a learned potential, on slabs that it relaxed and DFT didn't run on Ba2 Bi1 La1 O6 [C2/m] finished: area-weighted surface energy of the Wulff shape (MLIP-relaxed slabs, no DFT relaxation) = 1.06 J/m², percentage area of the dominant form in the equilibrium habit, from slabs optimised with a machine-learned interatomic potential and not DFT = 28 %, flatness of the equilibrium crystal shape from slabs relaxed with a machine-learning potential rather than DFT = 1.01, equilibrium crystal shape (ECS) elongation from MLFF-relaxed slabs without DFT relaxation = 1.08, Wulff particle sphericity Ψ (surface slabs relaxed by a machine-learning force field, not DFT) = 0.94